Calculated properties

At the r2SCAN level, MgAl₂O₄ in R3m, No. 160 shows a bulk modulus B_0 of 198 GPa. In the lab, MgAl2O4 (spinel, Fd-3m) shows a bulk modulus of 203.1 GPa (isotropic polycrystalline average).